Simulation summary

Formula	System	Method	Remark	Molecular adsorption energy (negative if bound) [eV]
a-HfO2 slab with 6.7 surface OH per nm²	bis(ethylcyclopentadienyl)ruthenium adsorbed on a full inhibitor layer of bis(dimethylamino)dimethylsilane (bound by SiMe2(NMe2)2 + H* → SiC4H12N* + C2H7N; 1.7 per nm²), less one molecule per cell,, supercell area of 1.19 nm²	optB88-vdW//r2SCAN+rVV10	not checked against measurements; one patch of a glass that a learned potential made	-1.58